DFT results

Compound; Symmetry; Theory; Result
C6H11ClNO2Rh; P-1; r²SCAN+rVV10; "C11 20.2 GPa; C12 7.5 GPa; C13 4.4 GPa; C22 14.4 GPa; C23 6.3 GPa; C33 22.7 GPa"
Sr2RhIrGa4; Amm2, #38; DFT (r2SCAN); "C11 103 GPa; C12 78.8 GPa; C13 33.9 GPa; C22 137 GPa; C23 27.6 GPa; C33 84.8 GPa"
Ti3Fe2Ga3; P-62m, #189; DFT (r2SCAN); "C11 216 GPa; C12 88.8 GPa; C13 71.4 GPa; C33 172 GPa; C44 86.7 GPa"
C12H24N10O8Zn; P-1, #2; r²SCAN+rVV10; "C11 42.6 GPa; C12 20.5 GPa; C13 18.7 GPa; C22 30.3 GPa; C23 16.2 GPa; C33 61.0 GPa"
YScCr2B8; Pmc2_1, #26; DFT (r2SCAN); "C44 244 GPa; C55 206 GPa; C66 206 GPa"
K3NpO4(OH)2·2H2O; P2_1/c, #14; DFT (r2SCAN); C46 2.0 GPa
La4Au2N; I4/mmm, #139; DFT (r2SCAN); "C11 105 GPa; C12 39.0 GPa; C13 59.7 GPa; C33 120 GPa; C44 15.6 GPa; C66 27.1 GPa"
Au3SnSb2; I4/mmm, #139; DFT (r2SCAN); "C11 119 GPa; C12 106 GPa; C13 38.9 GPa; C33 128 GPa; C44 9.1 GPa; C66 63.0 GPa"
LaMgPd2Si2; P-3m1, #164; DFT (r2SCAN); "C11 198 GPa; C12 83.6 GPa; C13 66.4 GPa; C33 155 GPa; C44 46.9 GPa; C14 19.2 GPa"
C30H22N8O2; P-1, #2; r²SCAN+rVV10; "C24 5.0 GPa; C25 3.1 GPa; C26 4.6 GPa; C34 9.1 GPa; C35 -0.7 GPa; C36 2.4 GPa"
C14H10; P21; r²SCAN+rVV10; "C44 5.2 GPa; C55 4.8 GPa; C66 6.0 GPa; C15 -0.3 GPa; C25 -0.5 GPa; C35 3.0 GPa"
Rb2CuF6; I4/mmm; DFT (r2SCAN); "C11 34.8 GPa; C12 13.8 GPa; C13 15.8 GPa; C33 34.1 GPa; C44 10.4 GPa; C66 -10.3 GPa"
Zn2Sn2As3N; C2; DFT (r2SCAN); "C44 51.2 GPa; C55 35.6 GPa; C66 54.1 GPa; C15 -13.3 GPa; C25 0.6 GPa; C35 12.9 GPa"
Ni2Zn11; I-43m; DFT (r2SCAN); "C11 228 GPa; C12 63.8 GPa; C44 42.4 GPa"
FeRhPt; Cmcm, #63; DFT (r2SCAN); "C11 309 GPa; C12 193 GPa; C13 222 GPa; C22 302 GPa; C23 152 GPa; C33 301 GPa"
CuIn5Se8; C2, #5; r²SCAN+rVV10; "C44 25.4 GPa; C55 9.4 GPa; C66 25.3 GPa; C15 -0.3 GPa; C25 0.0 GPa; C35 0.4 GPa"